* AlB2-type zirconium boride, point defect Ta_Zr, substituted fraction x = 1/8: PBE substitution energy 0.94 eV
* Ti2CN (space group Pmm2, No. 25), point defect V_N^0, 32-site supercell, all Δμ = 0 relative to the elemental phases: PBE ΔEf 2.64 eV
* ordered GaTe0.5Se0.5 (space group R3m, No. 160), 2D sheet, 1 monolayer: LDA energy of cleavage 0.16 J/m^2
* AgSO3F (silver fluorosulfonate) (space group C2/m, No. 12), 2D sheet, 2 ML: PBE+D3(BJ) average nearest-neighbour interatomic distance 1.614 Å, z_max − z_min of the atomic positions 12.30 Å, mean spacing of neighbouring layers 5.707 Å
* CsSbF6 (space group R-3): HSE06@PBE calculated min. direct gap 7.380 eV
* BaPbTi2O6 (space group I4mm): PBEsol crystallographic density Dx 7.018 g/cm^3, average nearest-neighbour interatomic distance 2.042 Å, lattice parameter a 5.556 Å, unit cell dimension c 8.221 Å, average distance from Pb to its 8 nearest neighbors 2.673 Å, average distance from Ba to its 8 nearest neighbors 2.768 Å
* BeZnO2 (11-20) surface (space group P3m1, No. 156), film thickness 8.9 Å: LDA EA 3.51 eV
* Hf4AlN3 (space group P63/mmc, No. 194), point defect C_N (site 1 of 2), 5.56% C-doped: PBEsol DOS within ~0.4 eV of EF 0.211 states/eV per atom
* ordered Co2Si0.5Ge0.5 (010) surface (space group P21/m, No. 11), film thickness 3.7 Å: PBEsol workfunction 4.84 eV
* V3Ga (vanadium-gallium) (space group Cmmm, No. 65): PBE DOS within ~0.2 eV of EF 1.135 states/eV per atom, mean Fermi speed 2.832 10⁵ m/s
* GaAl2Sb2As (100) surface (space group Imm2, No. 44), film thickness 6.4 Å: HSE06@PBE EA 4.57 eV
* marcasite iron ditelluride (010) surface, film thickness 15.6 Å: PBE (remark: doubtful) workfunction 4.73 eV